First-principles data

| compound | space group | system | functional | remark | result |
|---|---|---|---|---|---|
| Al3Nb | I4/mmm | atomic site-swapping disorder, D0₂₂ long-range order S = 0.75, where S = 1 is the ordered compound and S = 0 the random solid solution | LDA on PBEsol geometries | - | Fermi-level DOS per atom 0.38 states/(eV atom); total energy per atom referenced to the perfect lattice 0.166 eV atom⁻¹ |
| Sn_3 on unpassivated Si(100) p(2×2) (buckled-dimer reconstruction) | - | unreacted adsorbed state | DFT-PBEsol | the same calculation in r2SCAN+rVV10 missed its lab check | energy of the heaped or upright form less the flat-lying form 1.83 eV |
| gas-phase dissociative electron attachment e⁻ + HfF3(NMe2) → HfF2(NMe2)⁻ + F | - | - | r2SCAN-D4//ωB97X-D3(BJ) | not checked against measurements | reaction threshold energy from thermochemistry at 0 K 6.26 eV |
| SiH2Cl adsorbed on Mo(321) | - | - | r2SCAN+rVV10//rev-vdW-DF2 | the same calculation in rev-vdW-DF2 missed its lab check; some starts fell apart, so it may be short-lived | formation energy relative to SiH4(g), HCl(g) and H2(g) -3.81 eV |